Q: What does DFT (r2SCAN) give for Hf5NbC6 (C2/m) (+2.4% biaxial strain in the (001) plane, other dimensions held)?
A: The mean nearest-neighbour (NN) spacing is 2.323 Å, the d_min(Hf–first shell) is 2.334 Å and the maximum first-shell Hf–neighbour separation r_max is 2.369 Å.

Q: What does DFT (PBE) give for VTaTe8 (P422) (+3.6% biaxial strain in the (110) plane, other dimensions held)?
A: The mean nearest-neighbour (NN) spacing is 2.876 Å, the d_min(Te–first shell) is 2.872 Å and the maximum first-shell Te–neighbour separation r_max is 3.239 Å.

Task: estimate the rev-vdW-DF2 result for MoW3Se5Te3 (P3m1) (+4.5% shear strain between [11-20] and [0001]).
Answer: mean nearest-neighbour (NN) spacing 2.608 Å, d_min(W–first shell) 2.560 Å and maximum first-shell W–neighbour separation r_max 2.718 Å

Task: estimate the DFT (PBEsol) result for magnesium metastannate (MgSnO3) (R-3) (on the lattice of MgTiO3).
Answer: mean nearest-neighbour (NN) spacing 1.969 Å and average Sn-site bond length (6 nearest neighbors) 2.042 Å

Q: What does DFT (PBE) give for CrVLi2O4 (C2/m) (+3% uniaxial strain along [001], other dimensions held)?
A: The mean nearest-neighbour (NN) spacing is 2.045 Å, the d_min(O–first shell) is 2.011 Å and the maximum first-shell O–neighbour separation r_max is 2.207 Å.

Task: estimate the DFT (PBEsol) result for a 2D form of SnNbSe4.
Answer: mean nearest-neighbour (NN) spacing 2.611 Å, thickness between the outermost atoms 3.149 Å, a-axis length 3.576 Å, lattice constant b 6.721 Å and average Nb-site bond length (6 nearest neighbors) 2.594 Å

Task: estimate the DFT (LDA) result for a 2D form of GeIn2STe3.
Answer: mean nearest-neighbour (NN) spacing 2.778 Å, thickness between the outermost atoms 9.996 Å, a-axis length 4.006 Å and average In-site bond length (6 nearest neighbors) 2.832 Å

Task: estimate the DFT (PBEsol) result for PbFCl-type zirconium oxide sulfide (+3% uniaxial strain along [110], other dimensions held).
Answer: mean nearest-neighbour (NN) spacing 2.372 Å, d_min(S–first shell) 2.730 Å and maximum first-shell S–neighbour separation r_max 3.055 Å

Task: estimate the DFT (r2SCAN) result for LiNaSe2 (P63/mmc) (on the lattice of NaLiS2).
Answer: mean nearest-neighbour (NN) spacing 2.602 Å and average first-shell bond length around the Se site 2.443 Å

Q: What does DFT (PBEsol) give for Mo2Ni (P-3m1) (on the lattice of NiAl2)?
A: The mean nearest-neighbour (NN) spacing is 2.501 Å and the average Mo-site bond length (3 nearest neighbors) is 2.501 Å.

Task: estimate the DFT (PBEsol) result for Zr3HfO8 (Amm2) (+3% biaxial strain in the (001) plane, other dimensions held).
Answer: mean nearest-neighbour (NN) spacing 2.095 Å, d_min(O–first shell) 2.084 Å and maximum first-shell O–neighbour separation r_max 2.685 Å

Q: What does DFT (PBEsol) give for Ti2Mo2Si3Ge (Pm) (+1% biaxial strain in the (001) plane, other dimensions held)?
A: The mean nearest-neighbour (NN) spacing is 2.573 Å, the d_min(Ge–first shell) is 2.604 Å and the maximum first-shell Ge–neighbour separation r_max is 3.073 Å.